| formula | symmetry | case | theory | atomic volume [Å³ per atom] |
|---|---|---|---|---|
| CdNiPt3O8 | R-3m | - | r²SCAN+U | 13 |
| Ca6Mg19Al4 | F-43m | - | r²SCAN | 25 |
| Pd2Ba3 | C2/m | - | r²SCAN | 38 |
| LiGeSiN3 | Cc | - | r²SCAN | 10 |
| Mo2ScAs2S2 | P6_3/mmc | treated as non-magnetic | r²SCAN | 18 |
| RuV3Si8 | P4/mmm | - | LDA | 12 |
| Be2Au4O8H3F3 | P2_1/m | - | PBE0 | 11 |
| Al2GaIr4KGe | P4/nmm | - | r²SCAN+rVV10 | 17 |